DFT results

The (100) surface of Ag3CuIn (Pnma) (3.5 Å film) was studied in r2SCAN meta-GGA, where its density of states within about 0.2 eV of the Fermi level equals 0.438 states/eV per atom.